First-principles data

We ran MACE-MPA-0 (machine-learned potential) on Sn2PtCdO6 [Cmmm, no. 65] (ε_[001] = -1.5%, uniaxial) and found that its atomic volume is 13.0 Å³ per atom.
When HgZnCu4Cd2Ba2 [C222, no. 21] is calculated with PET-MAD-S 1.6 (machine-learned potential), the bulk modulus B is 53 GPa.
When Al7InN5AsP2 [Pm, no. 6] (ε_[010] = -1%, uniaxial) is calculated with PET-OMAD-S (machine-learned potential), the atomic volume is 14.4 Å³ per atom.
We ran PBEsol on TaRuN [P4/nmm] and found that its density of states within about 0.2 eV of the Fermi energy is 0.709 states/eV per atom, its Voigt–Reuss–Hill shear modulus is 166.7 GPa, its isotropic Young's modulus in the Voigt–Reuss–Hill (VRH) scheme is 426.0 GPa, its C11 is 554.9 GPa, its C12 is 279.9 GPa and its C13 is 193.8 GPa.
When molybdenum trioxide (MoO3) [P63, no. 173] is calculated with PET-MAD-S 1.6 (machine-learned potential), the frequency of the lowest Γ-point optical mode (negative values denote imaginary frequencies) is 141.8 cm-1.
When Ti2GeAsTe2 [P-4m2, no. 115] is calculated with rVV10, the atomic volume is 22.4 Å³ per atom.
When GeSi7C8 [R3m, no. 160] is calculated with PET-OMat-S+D3(BJ) (machine-learned potential), the atomic volume is 10.5 Å³ per atom.
When AuNaK2O [P4/mmm, no. 123] is calculated with SCAN0, the calculated Eg^dir is 2.749 eV.
We ran LDA on LaCsSeTe [R3m, no. 160] and found that its harmonic average of the effective mass of holes over crystal directions is 0.519 m₀.
When In4Rh3Ir [Im-3m, no. 229] is calculated with PET-OMAD-S (machine-learned potential), the bulk modulus B is 164 GPa.
We ran LDA on PdRu [P4/nmm, no. 129] and found that its density of states within about 0.2 eV of the Fermi energy is 0.990 states/eV per atom and its average Fermi velocity is 4.734 10⁵ m/s.
We ran LDA on Zn4MoZr [F-43m, no. 216] and found that its atomic volume is 14.3 Å³ per atom.